According to DFT (PBEsol), a (0 1 0) slab of TiNbMoCo [#44] (film 8.5 angstroms in thickness) has a calculated band gap of 0.0 eV.
According to HSE06 hybrid DFT, a (1 1 0) slab of CaZnP [#12] (film 3.7 angstroms in thickness) has a calculated band gap of 1.1 eV.
At the HSE06+D3 level, an atomically thin sheet of HfTiS2Se2 [#12] (thickness 1 layer) shows a calculated band gap of 0.8 eV.
At the WC level, the (110) surface of HfPd2Ag [P4/mmm] (12.0 Å film) shows a calculated band gap of 0.0 eV.
According to rVV10, a (1 0 0) slab of BaCa3Pd [#107] (film 11.4 angstroms in thickness) has a calculated band gap of 0.0 eV.
At the HSE06 hybrid DFT level, a (1 1 0) slab of Ca2Hf3O8 [#12] (film 16.4 angstroms in thickness) (remark: doubtful: the run may have ended in a false, metastable or unconverged electronic or spin state) shows a calculated band gap of 5.4 eV.
At the HSE12s level, a (1 0 0) slab of ordered Sr0.7Ca0.3 [#2] (film 11.1 angstroms in thickness) shows a calculated band gap of 0.0 eV.
According to sX-LDA, a (11-20) slab of B2PSb [#160] (film 6.9 angstroms in thickness) has a calculated band gap of 0.8 eV.